DFT results

Q: What does RPBE at r²SCAN's lattice give for a N-for-O substitution complexed with a P-for-Ge substitution in quartz-type GeO2 (C1 geometry, q = 0)?
A: The phosphorus–nitrogen bond distance in the defect center is 1.559 Å.

Task: estimate the HSE06 at r²SCAN's lattice result for a P-for-N substitution complexed with a native N interstitial in GaN (C1 geometry, q = -1).
Answer: phosphorus–nitrogen bond distance in the defect center 1.684 Å